Formula  Case  Method  Remark  Formation energy of the defect in the -1 charge state [eV]
a-In-Ga-Zn-O (In:Ga:Zn = 3:1:2) containing an F_i defect  site occupied as fluoride at defect charge -1, F bound 2.06 Å from Zn and 2.11 Å from In, electron chemical potential at the CBM, ½F2 reference state  HSE06 (relaxed in HSE06)  a learned potential made the glass; not checked against measurements; one site in one model; includes a lasting rearrangement of the glass  -2.69